Computed values

Calculations on the NiSbO2 (110) surface (C2221) (film thickness 8.8 Å) with DFT-r2SCAN yield a WF of 3.63 eV.
With DFT-HSE06, we obtain for the Al2CuNi (110) surface (Fm-3m) (film thickness 6.2 Å) (remark: doubtful) a WF of 4.86 eV.